compound, space group, method, remark, axial strain εa (%) at a volume strain of 1%, percent expansion of the c axis for 1% volume expansion
SrPt3P, P4/nmm, r²SCAN, "In frozen waves, with the same functional and other k-points, the mode nearest to the one at 10 cm⁻¹ lies at 11i, so that frequency is doubtful", 0.40, 0.20